We ran r²SCAN+rVV10 on Mo(CO)6 adsorbed on clean platinum (111) surface (1.07 nm² periodic slab model) (remark: a lower, reacted state exists; its electronic state is in doubt) and found that its nearest-neighbor distance from the molecule's C to surface Pt is 1.94 Å, its nearest-neighbor distance from the molecule's Mo to surface Pt is 2.86 Å, its largest relative Mo–C bond length change (elongation) in the adsorbed molecule is 12 % and its net charge of the adsorbed molecule by Bader charge analysis is 0.10 e.